We ran r2SCAN on Sb-doped Σ13 (320)[001] symmetric tilt grain boundary in fcc Cu (substituting on the most open Cu site, one solute atom per 0.69 nm²) (remark: this method missed its lab check) and found that its segregation energy relative to a substitutional site in bulk Cu (negative = favorable segregation) is -1.00 eV.

When W segregant at the N-terminated Cu(111)/WC-type TaN(0001) coincidence interface (substituting on the most compressed Cu site, one solute atom per 0.66 nm², matched at 4:3 surface cells, rotated by 30°, TaN strained by -0.6% and -0.6%) is calculated with r2SCAN (remark: not checked against measurements; an idealized interface, with no sites tried inside the TaN; the two sides sheared, so it depends on the coverage), the segregation energy relative to a substitutional site in bulk Cu (negative = favorable segregation) is 0.21 eV.